formula & symmetry & theory & result \\
\hline
MnVWO6 & P-1 & r2SCAN+U & elastic constant (C11) 284 GPa; elastic constant (C12) 118 GPa; elastic constant (C13) 67.4 GPa; elastic constant (C22) 256 GPa; elastic constant (C23) 64.6 GPa; elastic constant (C33) 147 GPa \\
TlCr2Br6 & P-31m & r2SCAN+U+rVV10 & states at the Fermi level 0.37 per eV per atom \\
C2H12O4S & P21/c & r2SCAN+rVV10 shifted to the HSE06 gap & refractive index at 589 nm (at 34° from a) 1.52; refractive index at 589 nm (along b) 1.57; refractive index at 589 nm (at 44° from c) 1.59 \\
FrRb2PtO4 & Immm & DFT-r2SCAN & sizes of spin moments (with spin-orbit coupling, Pt) 0.82 μB; sizes of spin moments (with spin-orbit coupling, O) 0.38 μB \\